Simulation summary

amorphous gallium-zinc oxide (1:5 Ga:Zn), H that isn't a hydroxyl's at an O vacancy holding one H (charge 0; with one electron trapped on metals)
functional: DFT (r2SCAN)
remark: not checked against measurements; a learned potential made the glass; such forms are almost never the stable ones; most sites may ionize in a larger cell; some sites aren't minima in HSE06
isotropic ¹H hyperfine coupling (mean over 25 sites): 69 MHz
isotropic ¹H hyperfine coupling (lowest of 25 sites): 4.0 MHz
isotropic ¹H hyperfine coupling (highest of 25 sites): 219 MHz
scatter (1σ) of the isotropic ¹H hyperfine coupling (over 25 sites): 68 MHz
isotropic ¹H hyperfine coupling (mean over the 4 sites where it's bonded to 1 Ga and 1 Zn): 97 MHz
isotropic ¹H hyperfine coupling (mean over the 15 sites where it's bonded to 2 Zn): 70 MHz

amorphous Ga-Zn oxide (Ga:Zn = 1:2), H atom (neighbours Ga at 1.64 Å (which has 4 O), Zn at 1.73 Å (4 O); nearest O at 2.48 and 2.54 Å) at an O vacancy with one H 2.9 Å away (charge 0; as H on metal; the missing O was bonded to 1 Ga and 3 Zn; the metals nearest to the vacant site are Zn at 1.7 Å, Zn at 1.9 Å, Ga at 3.4 Å, Zn at 3.4 Å and Ga at 3.6 Å)
functional: LAK on r2SCAN geometries
remark: not checked against measurements; a learned potential made the glass; this form is never the stable one in HSE06
isotropic ¹H hyperfine coupling: 12.5 MHz
principal ¹H hyperfine value (smallest in size): 10.7 MHz
principal ¹H hyperfine value (middle in size): 11.0 MHz
principal ¹H hyperfine value (largest in size): 15.7 MHz

a-InGaZnO (In:Ga:Zn = 1:3:6), H atom (neighbours Ga at 1.59 Å (which has 3 O), Zn at 1.72 Å (4 O); nearest O at 2.29 and 2.48 Å) at an O vacancy with one H 4.0 Å away (charge 0; as H on metal; the missing O was bonded to 1 Ga and 3 Zn; the metals nearest to the vacant site are Zn at 1.6 Å, Zn at 1.7 Å, Zn at 1.8 Å, Zn at 3.5 Å and Zn at 3.5 Å)
functional: DFT (r2SCAN)
remark: not checked against measurements; a learned potential made the glass; this form is never the stable one in HSE06
isotropic ¹H hyperfine coupling: 17.7 MHz
principal ¹H hyperfine value (smallest in size): 16.2 MHz
principal ¹H hyperfine value (middle in size): 16.4 MHz
principal ¹H hyperfine value (largest in size): 20.3 MHz

a-InGaZnO (In:Ga:Zn = 1:1:2), H atom (neighbours Ga at 1.61 Å (which has 3 O), Ga at 1.79 Å (4 O); nearest O at 2.48 and 2.49 Å) at an O vacancy with one H 3.1 Å away (charge 0; as H on metal; the missing O was bonded to 2 Ga and 1 Zn; the metals nearest to the vacant site are In at 1.9 Å, Zn at 2.2 Å, Ga at 2.7 Å, In at 3.0 Å and Ga at 3.1 Å)
functional: HSE06 on r2SCAN geometries
remark: not checked against measurements; a learned potential made the glass; it may ionize in a larger cell; this form is never the stable one in HSE06
isotropic ¹H hyperfine coupling: 3.4 MHz
principal ¹H hyperfine value (smallest in size): 2.3 MHz
principal ¹H hyperfine value (middle in size): 2.4 MHz
principal ¹H hyperfine value (largest in size): 5.5 MHz

amorphous Ga-Zn oxide (Ga:Zn = 5:1), H that isn't a hydroxyl's at interstitial H (charge 0; with a neutral H atom or a hole on O)
functional: HSE06 on r2SCAN geometries
remark: a learned potential made the glass; such forms are almost never the stable ones
isotropic ¹H hyperfine coupling (mean over 6 sites): 1175 MHz
isotropic ¹H hyperfine coupling (lowest of 6 sites): 1108 MHz
isotropic ¹H hyperfine coupling (highest of 6 sites): 1264 MHz
scatter (1σ) of the isotropic ¹H hyperfine coupling (over 6 sites): 59 MHz

a-InGaZnO (In:Ga:Zn = 3:2:1), H atom (neighbours Ga at 1.64 Å (which has 4 O), Zn at 1.68 Å (3 O); nearest O at 2.43 and 2.59 Å) at an O vacancy holding one H (charge 0; as H on metal; the missing O was bonded to 1 In, 1 Ga and 2 Zn; nearest metals Zn at 1.9 Å, Ga at 1.9 Å, Zn at 2.4 Å, In at 2.4 Å and Ga at 2.6 Å)
functional: LAK on r2SCAN geometries
remark: not checked against measurements; a learned potential made the glass; this form is never the stable one in HSE06
isotropic ¹H hyperfine coupling: 15.8 MHz
principal ¹H hyperfine value (smallest in size): 12.4 MHz
principal ¹H hyperfine value (middle in size): 13.6 MHz
principal ¹H hyperfine value (largest in size): 21.4 MHz

a-InGaZnO (In:Ga:Zn = 2:1:1), H that isn't a hydroxyl's at an O vacancy holding one H (charge 0; with one electron trapped on metals)
functional: DFT (r2SCAN)
remark: not checked against measurements; a learned potential made the glass; such forms are almost never the stable ones; some sites may ionize in a larger cell; some sites ionize in HSE06; some sites have a separate and much higher structure than the next lower charge's
isotropic ¹H hyperfine coupling (mean over 12 sites): 91 MHz
isotropic ¹H hyperfine coupling (lowest of 12 sites): 7.0 MHz
isotropic ¹H hyperfine coupling (highest of 12 sites): 238 MHz
scatter (1σ) of the isotropic ¹H hyperfine coupling (over 12 sites): 80 MHz

amorphous indium-zinc oxide (1:1 In:Zn), H atom (neighbours Zn at 1.64 Å (which has 3 O), In at 1.91 Å (4 O); nearest O at 2.90 and 2.96 Å) at an O vacancy holding one H (charge 0; as H on metal; the missing O was bonded to 1 In and 2 Zn; nearest metals Zn at 1.6 Å, In at 2.1 Å, Zn at 2.3 Å, In at 2.9 Å and Zn at 3.4 Å)
functional: DFT (r2SCAN)
remark: not checked against measurements; a learned potential made the glass; this form is never the stable one in HSE06
isotropic ¹H hyperfine coupling: 44.4 MHz
principal ¹H hyperfine value (smallest in size): 40.9 MHz
principal ¹H hyperfine value (middle in size): 41.2 MHz
principal ¹H hyperfine value (largest in size): 51.0 MHz